Simulation summary

Task: estimate the r2SCAN+rVV10 result for a single Ru adatom at an A step (with a square microfacet), with In in every third site of its edge, of Ru(0001) (remark: this method missed its lab check on metal adatoms; the adatom is metastable, as it's lower once it enters or rearranges the surface; the slab's magnetism may be an artefact; the added element's arrangement is assumed).
Answer: adsorption energy of the adatom attached to the step from the lower terrace, free-atom reference (negative = bound) -6.343 eV